Calculated properties

When AuMnP (space group P-62m) is calculated with DFT-PBEsol, the near-Fermi-level density of states (DOS, window half-width ≈ 0.2 eV) is 0.757 states/eV per atom, the near-EF spin polarization is -31.58 % and the largest local magnetic moment (spin contribution) is 3.339 Bohr magnetons. When Lu₂Ge₂O₅ (space group #164) (at 4 GPa) is calculated with DFT-r2SCAN, the electron effective mass m* is 0.39 m0.